DFT results

[GGA-PBEsol] Sn₂Si₅C (#82) (remark: doubtful: the gap is so narrow that the bands may be inverted): mean electron mass = 0.24 electron masses
[rVV10] gallium(III) sulfide (#36), sheet, 1 monolayer: mean electron mass = 0.35 electron masses
[GLLB-SC] zinc selenide (#166) (remark: doubtful): mean electron mass = 0.22 electron masses [expt.: ZnSe (F-43m): electron mass = 0.145 m_e (single crystal, polaron mass, cyclotron resonance)]
[GGA-PBEsol] Sr₂LaLuF₁₀ (#5): mean electron mass = 0.96 electron masses
[rev-vdW-DF2] 2H-tungsten ditelluride, sheet, 1 monolayer: mean electron mass = 0.32 electron masses
[LDA] HfSnPtSe₆ (#8) (remark: doubtful): mean electron mass = 0.96 electron masses
[GGA-PBEsol] BaHAt (P4/nmm): mean electron mass = 0.46 electron masses
[GGA-PBEsol] NaBa3SrTa3O12 (R-3m): mean electron mass = 0.79 electron masses
[r²SCAN] Cu2ZnSiS2Te2 (Fmm2): mean electron mass = 0.30 electron masses
[GGA-PBEsol] HfGeN2O (Cc): mean electron mass = 0.67 electron masses
[r²SCAN] ordered Cs₀.₂₅K₀.₂₅Na₂.₅As (#12) (remark: doubtful: the gap is so narrow that the bands may be inverted): mean electron mass = 0.09 electron masses
[r²SCAN] lutetium niobate (#141): mean electron mass = 1.03 electron masses
[LDA] silicon monoselenide (#36): mean electron mass = 0.43 electron masses
[r2SCAN+rVV10+SOC] GaSeTe (#1): mean electron mass = 0.26 electron masses
[GGA-PBEsol] barium thioaluminate (#97) (remark: doubtful): mean electron mass = 0.62 electron masses
[TASK] LiLuTe₂ (#164): mean electron mass = 0.48 electron masses